| crystal | space group | theory | energy separation of the spin-split valence bands [meV] | valence-band spin-splitting coefficient α [eV Å] | magnitude of the conduction-band spin splitting [meV] | spin-splitting coefficient α for conduction electrons [eV Å] |
|---|---|---|---|---|---|---|
| Zn2GeF8 | C2/m | r2SCAN+SOC | 0.00 | 0.00 | 0.00 | 0.00 |